First-principles data

Q: What does HSE06-D3(BJ)//r2SCAN+rVV10 give for the reaction C2H2(g) → C2H2* (addition to dangling bonds; one C atom bonds to each site) at two neighbouring atoms of a step's edge (bare Si and bare Si) on otherwise H-covered Si(001)-(2×1) with SB steps (nonrebonded) (4.73 nm² surface cell) (remark: r2SCAN+rVV10 missed its lab check on barriers; a spin crossing wasn't calculated)?
A: The activation energy with respect to the adsorbed reactant is 0.04 eV, the apparent activation energy (TS relative to the separated reactants) is -0.95 eV, the backward reaction barrier is 2.49 eV and the overall reaction barrier, maximum energy rise from any state to a subsequent state is 0.04 eV.

Task: estimate the RPBE//r2SCAN+rVV10 result for the reaction O-Si(SiCl3)Cl2* + H2O → O-Si(SiCl3)Cl(OH)* + HCl (co-reactant's ligand exchange; following O-H* + Si2Cl6 → O-Si(SiCl3)Cl2* + HCl; the grafted Si is bonded to one O of the surface; SiCl3 = trichlorosilyl) on α-cristobalite SiO2(101) terminated by 4.9 non-geminal single silanol groups per nm² (1.63 nm² surface cell) (remark: r2SCAN+rVV10 missed its lab check on barriers).
Answer: activation energy with respect to the adsorbed reactant 0.47 eV, apparent activation energy (TS relative to the separated reactants) 0.28 eV and reverse reaction barrier relative to the adsorbed product state 0.59 eV